Relaxed structures from a DFT study of HCl adsorbed on Si-terminated PtSi(011) (axes b < a < c) precovered with 10.1 F per nm²

They can include metastable forms and reference structures, such as a clean host or a free molecule. Learned potentials proposed many of the starting structures, and made any amorphous part.

A slab (ClF16HPt48Si48), relaxed in rev-vdW-DF2 with the first 48 atoms held:
114
Lattice="13.2958 0 0 -5.9615 11.8844 0 0 0 25" pbc="T T F"
Si 6.135 1.099 6
Si 12.101 1.52 6
Si 1.321 4.07 6
Si 7.286 4.491 6
Si -3.494 7.041 6
Si 2.472 7.462 6
Si 4.988 10.012 6
Si -2.342 10.433 6
Pt 3.877 0.831 6.859
Pt 8.06 2.352 6.859
Pt -0.938 3.802 6.859
Pt 3.245 5.323 6.859
Pt 7.544 6.773 6.859
Pt -1.569 8.294 6.859
Pt 2.729 9.744 6.859
Pt 6.912 11.265 6.859
Pt 10.164 0.376 7.21
Pt 1.167 1.826 7.21
Pt 5.35 3.347 7.21
Pt 9.648 4.797 7.21
Pt 0.535 6.318 7.21
Pt 4.834 7.768 7.21
Pt -4.279 9.289 7.21
Pt 0.019 10.739 7.21
Si 7.906 0.108 8.069
Si 10.422 2.658 8.069
Si 3.091 3.079 8.069
Si 5.607 5.629 8.069
Si -1.723 6.051 8.069
Si 0.793 8.601 8.069
Si 6.758 9.022 8.069
Si -4.021 11.572 8.069
Si 4.608 0.151 9.099
Si 7.124 2.701 9.099
Si -0.206 3.122 9.099
Si 2.31 5.672 9.099
Si 8.275 6.093 9.099
Si -2.505 8.643 9.099
Si 3.461 9.065 9.099
Si 5.977 11.615 9.099
Pt 0.567 0.984 9.958
Pt 4.866 2.433 9.958
Pt 9.049 3.955 9.958
Pt 0.051 5.405 9.958
Pt 4.234 6.926 9.958
Pt 8.533 8.376 9.958
Pt -0.58 9.897 9.958
Pt 3.719 11.347 9.958
Pt 6.932 0.43 10.199
Pt -2.712 6.405 10.216
Pt 1.549 7.883 10.217
Pt 5.766 9.346 10.166
Pt -3.275 10.911 10.189
Pt 11.173 1.923 10.267
Pt 2.141 3.435 10.322
Pt 6.346 4.955 10.313
Si 8.916 1.577 11.027
Si -1.964 4.258 11.031
Si -0.694 7.574 11.026
Si 7.721 10.532 10.974
Si 3.006 1.315 11.091
Si 1.812 10.172 11.07
Si 4.066 4.77 11.159
Si 6.522 7.252 11.204
Si 7.917 4.112 12.205
Si 0.663 4.493 12.234
Si -1.684 10.027 12.195
Si 12.721 1.081 12.281
Si 8.927 7.508 12.447
Pt 4.748 8.116 12.643
Pt -4.038 9.847 12.735
Pt 5.587 3.655 12.816
Pt 9.922 5.259 12.922
Pt 10.377 0.775 13.034
Pt 1.448 2.12 13.013
Pt -1.947 7.737 13.028
Pt 6.676 10.749 13.042
Pt 0.26 11.224 12.995
Pt 3.593 0.296 13.061
Pt 7.734 1.819 13.064
Pt -1.31 3.3 13.091
Pt 0.751 6.796 13.099
Pt 2.855 4.731 13.195
Pt 2.255 9.234 13.217
Pt 7.053 6.272 13.39
Si 4.479 10.168 13.762
Si 5.389 1.556 13.874
Si 3.105 6.969 13.908
Si 9.727 2.973 13.988
Si -1.172 5.611 14.026
Si -0.04 8.986 14.014
Si 2.406 11.585 14.076
Si -4.548 11.776 14.289
Si 6.024 4.71 14.874
Si 2.098 3.345 14.986
F 0.221 0.203 15.359
Si 7.524 7.345 15.428
F 7.252 8.924 15.407
F 4.678 10.06 15.363
F -3.428 11.438 15.435
F 5.447 1.493 15.477
F 3.197 7.131 15.504
F 9.548 3.136 15.561
F -1.159 5.59 15.62
F -0.325 9.111 15.581
F 2.33 11.597 15.67
F 7.017 3.897 15.82
F 4.782 5.013 15.823
F 9.074 7.191 15.784
F 0.876 3.811 15.899
F 3.069 2.601 16
F 6.728 6.821 16.706
H 11.89 0.052 17.134
Cl 11.1 1.062 17.289

A slab (ClF16HPt48Si48), relaxed in rev-vdW-DF2 with the first 48 atoms held:
114
Lattice="13.2958 0 0 -5.9615 11.8844 0 0 0 25" pbc="T T F"
Si 6.135 1.099 6
Si 12.101 1.52 6
Si 1.321 4.07 6
Si 7.286 4.491 6
Si -3.494 7.041 6
Si 2.472 7.462 6
Si 4.988 10.012 6
Si -2.342 10.433 6
Pt 3.877 0.831 6.859
Pt 8.06 2.352 6.859
Pt -0.938 3.802 6.859
Pt 3.245 5.323 6.859
Pt 7.544 6.773 6.859
Pt -1.569 8.294 6.859
Pt 2.729 9.744 6.859
Pt 6.912 11.265 6.859
Pt 10.164 0.376 7.21
Pt 1.167 1.826 7.21
Pt 5.35 3.347 7.21
Pt 9.648 4.797 7.21
Pt 0.535 6.318 7.21
Pt 4.834 7.768 7.21
Pt -4.279 9.289 7.21
Pt 0.019 10.739 7.21
Si 7.906 0.108 8.069
Si 10.422 2.658 8.069
Si 3.091 3.079 8.069
Si 5.607 5.629 8.069
Si -1.723 6.051 8.069
Si 0.793 8.601 8.069
Si 6.758 9.022 8.069
Si -4.021 11.572 8.069
Si 4.608 0.151 9.099
Si 7.124 2.701 9.099
Si -0.206 3.122 9.099
Si 2.31 5.672 9.099
Si 8.275 6.093 9.099
Si -2.505 8.643 9.099
Si 3.461 9.065 9.099
Si 5.977 11.615 9.099
Pt 0.567 0.984 9.958
Pt 4.866 2.433 9.958
Pt 9.049 3.955 9.958
Pt 0.051 5.405 9.958
Pt 4.234 6.926 9.958
Pt 8.533 8.376 9.958
Pt -0.58 9.897 9.958
Pt 3.719 11.347 9.958
Pt 6.939 0.465 10.231
Pt 11.173 1.918 10.217
Pt 6.329 4.9 10.201
Pt 5.811 9.376 10.227
Pt 2.127 3.432 10.341
Pt -2.715 6.402 10.267
Pt 1.538 7.893 10.263
Pt -3.313 10.862 10.31
Si -1.987 4.221 11.002
Si -0.716 7.591 11.024
Si 2.944 1.305 11.098
Si 8.971 1.569 11.108
Si 6.535 7.213 11.051
Si 1.816 10.235 11.09
Si 7.693 10.65 11.073
Si 4.11 4.612 11.153
Si 7.902 4.103 12.127
Si 0.732 4.522 12.219
Si 3.065 7.045 12.184
Si -1.608 10.085 12.221
Si 9.095 7.48 12.282
Pt 5.635 3.614 12.73
Pt 5.057 8.057 12.885
Pt 10.428 0.599 12.984
Pt -1.177 3.375 13.016
Pt 9.92 5.221 12.982
Pt 7.24 6.283 13.031
Pt 0.771 6.822 12.994
Pt 3.708 0.363 13.101
Pt 1.418 2.205 13.066
Pt -1.842 7.782 13.09
Pt -3.913 9.731 13.071
Pt 0.356 11.252 13.076
Pt 7.83 1.897 13.183
Pt 2.396 9.265 13.196
Pt 6.791 10.9 13.211
Pt 3.038 4.865 13.289
Si 4.592 10.17 13.845
Si 12.502 1.271 14.023
Si 5.533 1.614 13.994
Si -1.168 5.587 14.009
Si 1.555 0.006 14.069
Si 0.119 8.989 14.053
Si 2.497 11.667 14.154
Si 9.077 3.543 14.504
Si 4.484 6.356 14.507
Si 2.229 3.419 14.986
F 5.711 5.716 15.333
Si -4.179 8.927 15.285
F 4.739 10.074 15.449
F 10.135 2.869 15.5
F 8.034 4.231 15.504
F 9.119 7.337 15.46
F 12.499 1.275 15.635
F 5.548 1.573 15.593
F -1.074 5.523 15.599
F -0.093 9.095 15.63
F 1.629 0.033 15.672
F 3.601 7.037 15.659
F 2.459 11.587 15.746
F 1.023 3.873 15.926
F 7.717 9.377 15.901
F 3.172 2.598 15.967
F -3.011 9.456 16.221
H 11.312 1.074 17.498
Cl 10.407 0.802 18.379

A slab (ClF16HPt48Si48), relaxed in rev-vdW-DF2 with the first 48 atoms held:
114
Lattice="13.2958 0 0 -5.9615 11.8844 0 0 0 25" pbc="T T F"
Si 6.135 1.099 6
Si 12.101 1.52 6
Si 1.321 4.07 6
Si 7.286 4.491 6
Si -3.494 7.041 6
Si 2.472 7.462 6
Si 4.988 10.012 6
Si -2.342 10.433 6
Pt 3.877 0.831 6.859
Pt 8.06 2.352 6.859
Pt -0.938 3.802 6.859
Pt 3.245 5.323 6.859
Pt 7.544 6.773 6.859
Pt -1.569 8.294 6.859
Pt 2.729 9.744 6.859
Pt 6.912 11.265 6.859
Pt 10.164 0.376 7.21
Pt 1.167 1.826 7.21
Pt 5.35 3.347 7.21
Pt 9.648 4.797 7.21
Pt 0.535 6.318 7.21
Pt 4.834 7.768 7.21
Pt -4.279 9.289 7.21
Pt 0.019 10.739 7.21
Si 7.906 0.108 8.069
Si 10.422 2.658 8.069
Si 3.091 3.079 8.069
Si 5.607 5.629 8.069
Si -1.723 6.051 8.069
Si 0.793 8.601 8.069
Si 6.758 9.022 8.069
Si -4.021 11.572 8.069
Si 4.608 0.151 9.099
Si 7.124 2.701 9.099
Si -0.206 3.122 9.099
Si 2.31 5.672 9.099
Si 8.275 6.093 9.099
Si -2.505 8.643 9.099
Si 3.461 9.065 9.099
Si 5.977 11.615 9.099
Pt 0.567 0.984 9.958
Pt 4.866 2.433 9.958
Pt 9.049 3.955 9.958
Pt 0.051 5.405 9.958
Pt 4.234 6.926 9.958
Pt 8.533 8.376 9.958
Pt -0.58 9.897 9.958
Pt 3.719 11.347 9.958
Pt 6.954 0.463 10.232
Pt 2.139 3.409 10.206
Pt 6.38 4.926 10.217
Pt 11.158 1.994 10.306
Pt -2.717 6.43 10.288
Pt 5.801 9.37 10.274
Pt -3.247 10.853 10.278
Pt 1.504 7.907 10.363
Si 2.905 1.252 11.071
Si 8.864 1.75 11.1
Si -2.035 4.317 11.119
Si 4.139 4.611 11.087
Si 6.574 7.221 11.091
Si -0.801 7.74 11.127
Si 1.684 10.204 11.086
Si 7.826 10.52 11.075
Si 0.7 4.48 12.138
Si 12.683 1.153 12.239
Si 5.521 1.551 12.165
Si 3.108 7.067 12.245
Si 4.331 10.433 12.246
Si 9.085 7.574 12.337
Pt 1.433 2.221 12.741
Pt 9.69 5.139 12.884
Pt 5.084 8.197 12.867
Pt 0.302 11.259 12.854
Pt 10.347 0.866 12.997
Pt 5.568 3.733 13.001
Pt 2.903 4.861 13.002
Pt 0.688 6.763 13.037
Pt -1.284 3.386 13.147
Pt -1.91 7.865 13.115
Pt 6.688 10.811 13.058
Pt 3.627 0.415 13.217
Pt 7.797 1.979 13.24
Pt 7.186 6.329 13.185
Pt 2.358 9.291 13.2
Pt -3.895 9.844 13.299
Si -1.481 10.059 13.908
Si 1.274 0.179 14.009
Si 2.434 11.562 14.032
Si 9.914 2.984 14.191
Si 7.656 4.28 14.159
Si 4.305 2.374 14.499
Si -0.59 5.314 14.454
Si 5.495 6.808 14.752
Si 1.52 7.941 14.986
F 3.115 3.056 15.334
F 4.54 5.623 15.253
F -1.734 5.959 15.385
Si -4.559 9.185 15.447
F 0.42 4.697 15.542
F -1.299 10.096 15.501
F 0.963 0.449 15.558
F 5.287 1.813 15.636
F 2.491 11.636 15.63
F 8.81 7.612 15.7
F 7.219 9.647 15.681
F 9.956 2.956 15.792
F 7.57 4.174 15.77
F 2.613 7.189 15.871
F 5.863 7.511 16.125
F 0.4 8.279 16.061
F -3.734 9.853 16.621
H 6.355 3.892 17.704
Cl 5.242 4.187 18.291

A slab (F16Pt48Si48), relaxed in rev-vdW-DF2 with the first 48 atoms held:
112
Lattice="13.2958 0 0 -5.9615 11.8844 0 0 0 25" pbc="T T F"
Si 6.135 1.099 6
Si 12.101 1.52 6
Si 1.321 4.07 6
Si 7.286 4.491 6
Si -3.494 7.041 6
Si 2.472 7.462 6
Si 4.988 10.012 6
Si -2.342 10.433 6
Pt 3.877 0.831 6.859
Pt 8.06 2.352 6.859
Pt -0.938 3.802 6.859
Pt 3.245 5.323 6.859
Pt 7.544 6.773 6.859
Pt -1.569 8.294 6.859
Pt 2.729 9.744 6.859
Pt 6.912 11.265 6.859
Pt 10.164 0.376 7.21
Pt 1.167 1.826 7.21
Pt 5.35 3.347 7.21
Pt 9.648 4.797 7.21
Pt 0.535 6.318 7.21
Pt 4.834 7.768 7.21
Pt -4.279 9.289 7.21
Pt 0.019 10.739 7.21
Si 7.906 0.108 8.069
Si 10.422 2.658 8.069
Si 3.091 3.079 8.069
Si 5.607 5.629 8.069
Si -1.723 6.051 8.069
Si 0.793 8.601 8.069
Si 6.758 9.022 8.069
Si -4.021 11.572 8.069
Si 4.608 0.151 9.099
Si 7.124 2.701 9.099
Si -0.206 3.122 9.099
Si 2.31 5.672 9.099
Si 8.275 6.093 9.099
Si -2.505 8.643 9.099
Si 3.461 9.065 9.099
Si 5.977 11.615 9.099
Pt 0.567 0.984 9.958
Pt 4.866 2.433 9.958
Pt 9.049 3.955 9.958
Pt 0.051 5.405 9.958
Pt 4.234 6.926 9.958
Pt 8.533 8.376 9.958
Pt -0.58 9.897 9.958
Pt 3.719 11.347 9.958
Pt 6.954 0.462 10.231
Pt 2.139 3.41 10.206
Pt 6.381 4.926 10.217
Pt 11.158 1.994 10.306
Pt -2.717 6.43 10.287
Pt 5.801 9.369 10.275
Pt -3.247 10.853 10.278
Pt 1.504 7.907 10.362
Si 2.905 1.252 11.07
Si 8.864 1.75 11.1
Si -2.036 4.317 11.12
Si 4.139 4.612 11.085
Si 6.574 7.221 11.091
Si -0.801 7.739 11.125
Si 1.685 10.204 11.085
Si 7.826 10.52 11.075
Si 0.7 4.479 12.139
Si 12.681 1.153 12.239
Si 5.523 1.551 12.166
Si 3.108 7.065 12.246
Si 4.332 10.432 12.246
Si 9.085 7.574 12.337
Pt 1.432 2.22 12.739
Pt 9.688 5.137 12.886
Pt 5.084 8.194 12.871
Pt 0.304 11.259 12.853
Pt 10.346 0.866 12.997
Pt 5.569 3.735 12.999
Pt 2.906 4.859 13.003
Pt 0.689 6.761 13.036
Pt -1.285 3.386 13.147
Pt -1.91 7.863 13.112
Pt 6.688 10.811 13.058
Pt 3.628 0.416 13.217
Pt 7.797 1.982 13.24
Pt 7.187 6.328 13.185
Pt 2.359 9.291 13.198
Pt -3.893 9.845 13.298
Si -1.479 10.056 13.905
Si 1.274 0.178 14.008
Si 2.434 11.562 14.032
Si 9.912 2.985 14.192
Si 7.65 4.282 14.17
Si 4.299 2.379 14.494
Si -0.592 5.316 14.453
Si 5.501 6.805 14.756
Si 1.524 7.938 14.983
F 3.109 3.07 15.327
F 4.568 5.609 15.283
F -1.735 5.965 15.383
Si -4.554 9.19 15.448
F 0.416 4.697 15.543
F -1.294 10.088 15.498
F 0.967 0.451 15.557
F 5.267 1.826 15.646
F 2.492 11.633 15.63
F 8.813 7.617 15.702
F 7.225 9.652 15.684
F 9.958 2.958 15.792
F 7.557 4.176 15.771
F 2.618 7.176 15.861
F 5.859 7.525 16.125
F 0.412 8.277 16.064
F -3.727 9.859 16.621
